Crystal	Symmetry	Theory	Remark	E_mix (ref. HfB2 and HfAl2, both P6/mmm) [meV per atom]
Al5Hf3B	R32	r2SCAN meta-GGA	doubtful: the cell and its end members may not have kept one structure	254.7